{"formula": "Nb₃InO₉", "sg": "Pc", "case": "(010) facet", "xc": "r²SCAN+rVV10", "ionization potential [eV]": 7.30}
{"formula": "Ga₃K₂", "sg": "I4/mmm", "case": "(101) facet", "xc": "r²SCAN", "electron work function [eV]": 1.85}
{"formula": "SnZrSrBaO₆", "sg": "F4̄3m", "xc": "r²SCAN", "electronic contribution to the dielectric constant from r2SCAN": 4.11}
{"formula": "MoMg₃O₆", "sg": "R3", "xc": "r²SCAN+rVV10", "volume [Å³ per atom]": 10.3}
{"formula": "Pd₂B", "sg": "Pnnm", "xc": "phonons alone in r²SCAN, at 300 K", "electron mean free path at room temperature [nm]": 11.7, "ρph(300 K) [μΩ·cm]": 11.20}
{"formula": "BeAg₂SiSe₄", "sg": "I4̄", "xc": "r²SCAN+rVV10, harmonic", "1D u_rms(Ag) at 298 K (r2SCAN) [Å]": 0.176}
{"formula": "Sc₃SiS₂", "sg": "Immm", "xc": "r²SCAN", "elastic shear modulus [GPa]": 66, "Young modulus [GPa]": 160}
{"formula": "Cd₂K₂Ge₂O₇", "sg": "C222₁", "xc": "PBE0", "volume [Å³ per atom]": 16.7}
{"formula": "Sc3Au4Al7", "sg": "C2/m", "xc": "r²SCAN", "compression modulus [GPa]": 114}
{"formula": "Nb₂ZrC₂", "sg": "R3̄m", "case": "spin-orbit: if heavy", "xc": "r²SCAN", "r2SCAN logarithmically averaged phonon energy ħω_log, with the spin-orbit coupling correction if any [meV]": 32.2, "r2SCAN λ⟨ω²⟩ with spin-orbit correction where applied [meV²]": 500, "thermodynamic critical field Hc at 0 K [mT]": 0}
{"formula": "η-Mn₃Mo₃C", "xc": "r²SCAN", "ρ [g cm⁻³]": 8.51, "energy relative to competing phases [meV atom⁻¹]": 13, "E_coh [eV per atom]": 4.92, "density of states at the Fermi level [per eV per atom]": 0.52}
{"formula": "WVO₅", "sg": "P4/n", "xc": "r²SCAN+U+rVV10", "enthalpy of formation [eV per atom]": -2.26}
{"formula": "Bi₄CaO₉", "sg": "P2/c", "xc": "r²SCAN+rVV10", "maximum M2 (longitudinal acoustic mode) [10⁻¹⁵ s³/kg]": 10.72, "Brillouin figure (n⁷p²/ρv)_max [10⁻⁹ m² s/kg]": 434, "dn_avg/dP [10⁻³ per GPa]": 2.87, "stress-optical constant C_max [per TPa]": 8.05}
{"formula": "Fe₂ZnCu₆Si₃S₁₂", "sg": "I4̄", "xc": "r²SCAN", "ρ [g cm⁻³]": 3.99, "energy relative to competing phases [meV atom⁻¹]": -2, "E_coh [eV per atom]": 4.09}
{"formula": "Zn₂CaP₂", "sg": "P3̄m1", "xc": "r²SCAN+rVV10", "lightest principal electron mass [mₑ]": 0.25, "maximum directional electron effective mass [mₑ]": 1.45, "energy separation to the next conduction band at the CBM [eV]": 2.17, "minimum interband spacing to the next-higher band over near-edge electron states [eV]": 1.57, "absolute CBM offset between spin channels [eV]": 0.00, "hole effective mass in the lightest direction [mₑ]": 0.32}
{"formula": "AlPO₄", "sg": "I4̄", "xc": "Pollmann-Büttner model on r²SCAN+rVV10, with the ions' screening", "phonon-screened direct-exciton binding energy Eb [eV]": 0.9526, "direct-exciton radius r_exc including lattice polarization [Å]": 2.4}